DFT results

crystal, space group, system, theory, result
rhombohedral BeGa₂O₄, "R3̄, No. 148", (0001) surface, r2SCAN meta-GGA, ionization potential 6.8 eV
trigonal CuO (copper monoxide), "P3₂21, No. 154", temperature: 300, Boltzmann equation in the hybrid HSE06, "mean width of the phonons, as a share of their frequency, in HSE06 at 300 K 1.3 %; share of the lattice thermal conductivity that is tunnelling between modes at 300 K by the Boltzmann equation in HSE06 1.30 %"
HgCd2BeTe4, P-4m2, carriers: holes, "PBEsol, with the gap widened to HSE06's", electronic permittivity with the gap widened to HSE06's 8.3; static permittivity with the gap widened to HSE06's 12.2
CuAlTe2, I-42d, -, r2SCAN meta-GGA, shear modulus 27 GPa; Young's modulus 70 GPa
CsAu3S2, P-3m1, "temperature: 900, bands: hse06, carriers: holes, doping: 19", perturbation theory (r2SCAN), "electronic permittivity, as AMSET was given it 5.0"
rhombohedral BaBi₂Co₂O₈, "R3̄, No. 148", -, r2SCAN+U, bulk modulus 51 GPa
monoclinic C₅Mo₂V₄, "C2/m, No. 12", -, DFT (PBEsol), shear modulus 172 GPa; Young's modulus 419 GPa
KHg2NbMo2Te2Se4, Cm, -, HSE06 hybrid DFT, calculated least direct gap 0.89 eV
triclinic CuF₆V, "P1̄, No. 2", -, r2SCAN meta-GGA, bulk modulus 30 GPa
orthorhombic HgSe₃Zn₂, "Imm2, No. 44", -, r2SCAN meta-GGA, density 6.36 g/cm³; energy above competing phases 11 meV/atom; cohesive energy 2.47 eV/atom
tetragonal Cu₂HgO₄, "I4₁/a, No. 88", -, "Meep, on r2SCAN+U with the gap of HSE06", wire-grid extinction ratio at 365 nm 32.4 dB; wire-grid transmittance at 365 nm 63 %
trigonal INiO₆Rb, "P312, No. 149", "temperature: 300, grain: 50", "Boltzmann equation in PET-MAD, on a structure that the potential relaxed and DFT didn't", "mean lattice thermal conductivity at 300 K by the Boltzmann equation in a learned potential 7.61 W/(m K); lattice thermal conductivity in its best direction at 300 K by the Boltzmann equation in a learned potential 10.62 W/(m K); lattice thermal conductivity in its worst direction at 300 K by the Boltzmann equation in a learned potential 1.58 W/(m K); ratio of the best direction's lattice thermal conductivity to the worst's at 300 K by the Boltzmann equation in a learned potential 6.70; mean lattice thermal conductivity with one isotope of each element at 300 K by the Boltzmann equation in a learned potential 7.71 W/(m K); mean width of the phonons, as a share of their frequency, at 300 K by the Boltzmann equation in a learned potential 0.86 %"
GeSeS, Pmmn, -, rev-vdW-DF2, energy of formation -0.2 eV per atom
orthorhombic FeMn₃, "Pmmm, No. 47", (011) surface, r2SCAN meta-GGA, surface energy 2.2 J/m²
tetragonal AsCsO₃, "P4̄2₁c, No. 114", -, r2SCAN meta-GGA, bulk modulus 20 GPa
tetragonal Be₂CaGe₂, "P4/nmm, No. 129", (112) surface, r2SCAN meta-GGA, surface energy 0.9 J/m²